formula, symmetry, case, functional, result
Te2SeO7, "Pmn2_1, #31", O self-interstitial (O_i), HSE06 hybrid DFT, (2-/0) level relative to the valence band maximum 1.76 eV; (2-/0) level's depth below the conduction band minimum 2.79 eV
GdLuO3, Pnma, "(100) surface, ending in 2 O over GdO, from the bulk band edges", HSE06 hybrid DFT, ionization potential (IP) 6.50 eV